Within DFT (PBE), ordered CuIn0.5Al0.5O2 (P-3m1, No. 164) is found to have a theoretical band gap of 0.61 eV.
elemental selenium (P3_121, No. 152) (under 4.5 GPa pressure) was studied in r2SCAN meta-GGA (remark: doubtful: it includes the strain energy of another functional's geometry), where its enthalpy relative to the C2/m structure equals -122.9 meV/atom.
niobium mononitride (I4_1md, No. 109) ((001) plane strained biaxially by -0.75%) was studied in PET-OMAD-S (machine-learned potential), where its lowest optical phonon at the zone centre (negative if imaginary) equals 195.1 cm⁻¹.
NiPS3 (C2/m) (+1% biaxial strain in the (001) plane) was studied in rev-vdW-DF2, where its volume equals 18.4 Å³/atom.
NiTi2 intermetallic (Fm-3m, No. 225) was studied in SevenNet-l3i5 (machine-learned potential), where its longitudinal speed of sound in a polycrystal equals 4.434 km/s, its transverse speed of sound in a polycrystal equals 1.538 km/s and its elastic Debye temperature equals 204.5 K.
Within DFT (PBEsol), ordered Sc0.25Ga0.25Al0.5N (P4mm, No. 99) (-3% [100] uniaxial strain) is found to have a theoretical smallest direct gap of 0.524 eV.
Within DFT (PBE), YScInN3 (P3m1) (-1.5% biaxial strain in the (0001) plane) is found to have a volume of 12.8 Å³/atom.
Within DFT (PBEsol), Bi7GeZr4 (Pm, No. 6) is found to have a formation energy of -0.37 eV/atom.
A two-dimensional crystal of Bi2GeSe2Te2 was studied in rev-vdW-DF2 (remark: doubtful: it includes the strain energy of another functional's geometry), where its formation energy equals -0.22 eV/atom.
Within TPSS, SnPb2Ge3 (I-4m2) is found to have a volume of 31.9 Å³/atom.
Within GFN1-xTB (tight binding), a two-dimensional crystal of MoNbS3Se (in-plane strain: -1%, biaxial) is found to have a density of states within about 0.2 eV of the Fermi level of 0.788 states/eV per atom, an energy relative to the unstrained cell of 1.126 meV/atom and a mean in-plane stress, positive in tension of -0.861 N/m.
Mn2AgAl (P4/mmm) (spins ferromagnetic) was studied in DFT-LDA, where its magnetic moment equals 1.33 μB/atom.